When an isolated [10-10] nanowire with a diameter of 0.48 nm, made of Al3Cu2 (space group No. 164) (periodic Al5Cu4 cell of 9 atoms, current parallel to the wire, at 300 K) is calculated with DFT (r2SCAN) (remark: not checked against measurements; partly reconstructed from the ideal cut), the conductance in the ballistic limit is 2.00 G₀, the ballistic conductance normalised to cross-sectional area is 0.842 ×10¹⁵ S/m², the (G_bal/A)/(G_bal/A)_bulk is 1.51 and the relative conductivity σ/σ_bulk (constant-τ approximation, same τ for both) is 1.16.

When a free-standing 0.45 nm diameter [2-1-10] nanowire of Re (space group P63/mmc) (3 atoms per repeat, 300 K, current along the wire) is calculated with RPBE on rescaled r²SCAN geometries (remark: not checked against measurements; functionals differ widely on its moments), the ballistic Landauer conductance at μ − EF = -0.2 eV is 3.90 G₀, the ballistic Landauer conductance at μ − EF = -0.1 eV is 4.14 G₀, the ballistic Landauer conductance at μ − EF = +0.1 eV is 3.99 G₀ and the ballistic Landauer conductance at μ − EF = +0.2 eV is 3.68 G₀.

When an isolated [100] nanowire with a diameter of 1.15 nm, made of zirconium trialuminide (space group No. 139) (D0₂₃ structure, 24 atoms per repeat unit, composition Al18Zr6, 300 K, current along the wire axis) is calculated with RPBE on rescaled r²SCAN geometries (remark: not checked against measurements; functionals differ widely on its moments), the ballistic Landauer conductance at μ − EF = -0.2 eV is 4.19 G₀, the ballistic Landauer conductance at μ − EF = -0.1 eV is 2.85 G₀, the ballistic Landauer conductance at μ − EF = +0.1 eV is 4.02 G₀ and the ballistic Landauer conductance at μ − EF = +0.2 eV is 4.48 G₀.

When an isolated [0001] nanowire with a diameter of 0.47 nm, made of tantalum disilicide (space group No. 180) (periodic Ta3Si5 cell of 8 atoms, current parallel to the wire, at 300 K) is calculated with RPBE on rescaled r²SCAN geometries (remark: not checked against measurements; very sensitive to the Fermi level), the conductance in the ballistic limit is 1.91 G₀, the ballistic conductance normalised to cross-sectional area is 0.823 ×10¹⁵ S/m², the (G_bal/A)/(G_bal/A)_bulk is 2.47 and the relative conductivity σ/σ_bulk (constant-τ approximation, same τ for both) is 1.63.

We ran RPBE on rescaled r²SCAN geometries on an isolated [001] nanowire with a diameter of 0.43 nm, made of palladium monosilicide (space group No. 62) (periodic Pd3Si3 cell of 6 atoms, current parallel to the wire, at 300 K) (remark: not checked against measurements; partly reconstructed from the ideal cut) and found that its ballistic Landauer conductance at μ − EF = -0.2 eV is 0.0390 G₀, its ballistic Landauer conductance at μ − EF = -0.1 eV is 0.0008 G₀, its ballistic Landauer conductance at μ − EF = +0.1 eV is 0.0012 G₀ and its ballistic Landauer conductance at μ − EF = +0.2 eV is 0.0567 G₀.

We ran PBEsol on rescaled r²SCAN geometries on an isolated [010] nanowire with a diameter of 1.36 nm, made of titanium monosilicide (space group No. 62) (periodic Ti18Si18 cell of 36 atoms, current parallel to the wire, at 300 K) (remark: not checked against measurements; functionals differ widely on its moments) and found that its ballistic Landauer conductance at μ − EF = -0.2 eV is 5.83 G₀, its ballistic Landauer conductance at μ − EF = -0.1 eV is 5.07 G₀, its ballistic Landauer conductance at μ − EF = +0.1 eV is 3.91 G₀ and its ballistic Landauer conductance at μ − EF = +0.2 eV is 3.88 G₀.

When an isolated [100] nanowire with a diameter of 0.48 nm, made of gold dialuminide (space group No. 225) (periodic Al4Au2 cell of 6 atoms, current parallel to the wire, at 300 K) is calculated with DFT (r2SCAN) (remark: not checked against measurements; very sensitive to the Fermi level; another spin state competes), the ballistic Landauer conductance at μ − EF = -0.2 eV is 1.96 G₀, the ballistic Landauer conductance at μ − EF = -0.1 eV is 1.98 G₀, the ballistic Landauer conductance at μ − EF = +0.1 eV is 2.79 G₀ and the ballistic Landauer conductance at μ − EF = +0.2 eV is 3.04 G₀.

We ran DFT (r2SCAN) on an isolated [100] nanowire with a diameter of 0.59 nm, made of zirconium disilicide (space group No. 63) (periodic Zr2Si4 cell of 6 atoms, current parallel to the wire, at 300 K) (remark: not checked against measurements; magnetic here, unlike the bulk, perhaps spuriously) and found that its ballistic Landauer conductance at μ − EF = -0.2 eV is 4.08 G₀, its ballistic Landauer conductance at μ − EF = -0.1 eV is 1.93 G₀, its ballistic Landauer conductance at μ − EF = +0.1 eV is 2.11 G₀ and its ballistic Landauer conductance at μ − EF = +0.2 eV is 1.09 G₀.